- Hg3S2Se (space group R3m): Stillinger-Weber (force field) (remark: without LO-TO splitting) highest optical phonon frequency at Γ 343 1/cm
- Ag-Pr-Bi compound Ag3PrBi2 (space group P-3m1): MACE-MPA-0 (machine-learned potential) (remark: without LO-TO splitting) highest optical phonon frequency at Γ 113 1/cm
- Fe6InSi (space group R-3m): SevenNet-l3i5 (machine-learned potential) (remark: without LO-TO splitting) highest optical phonon frequency at Γ 384 1/cm
- Ti-Ni compound Ti2Ni7 (space group Fmmm): PBEsol (remark: without LO-TO splitting) highest optical phonon frequency at Γ 453 1/cm
- Cd2BeSSe2 (space group Cm): PET-OMat-S+D3(BJ) (machine-learned potential) (remark: without LO-TO splitting) highest optical phonon frequency at Γ 550 1/cm
- TcPt3O6 (space group Cmmm): PBEsol (remark: without LO-TO splitting) highest optical phonon frequency at Γ 672 1/cm
- C12H12N2Te2 (space group P-1), at 4 GPa: rVV10 (remark: without LO-TO splitting) highest optical phonon frequency at Γ 3186 1/cm
- dysprosium copper nickel germanide (DyCuNiGe2) (space group I-4m2): MACE-MPA-0 (machine-learned potential) (remark: without LO-TO splitting) highest optical phonon frequency at Γ 228 1/cm
- La-Nb-Co compound LaNbCo4 (space group F-43m): MACE-MPA-0 (machine-learned potential) (remark: without LO-TO splitting) highest optical phonon frequency at Γ 258 1/cm
- KPH (space group P1): PBEsol (remark: without LO-TO splitting) highest optical phonon frequency at Γ 2099 1/cm
- GePb3 (space group Pmmn): MACE-MPA-0 (machine-learned potential) (remark: without LO-TO splitting) highest optical phonon frequency at Γ 162 1/cm
- sodium hafnium tantalum oxide (Na2HfTaO6) (space group P4/mmm): MACE-MPA-0 (machine-learned potential) (remark: without LO-TO splitting) highest optical phonon frequency at Γ 793 1/cm
- GdBaO6I (space group P312): SevenNet-0 (machine-learned potential) (remark: without LO-TO splitting) highest optical phonon frequency at Γ 618 1/cm
- BaSi7P10 (space group P1): PET-OMat-S (machine-learned potential) (remark: without LO-TO splitting) highest optical phonon frequency at Γ 505 1/cm
- Hf4Si2CN (space group P-3m1): HSE12s (remark: without LO-TO splitting) highest optical phonon frequency at Γ 613 1/cm
- NiCo3 (space group P4/mmm): MACE-MPA-0 (machine-learned potential) (remark: without LO-TO splitting) highest optical phonon frequency at Γ 235 1/cm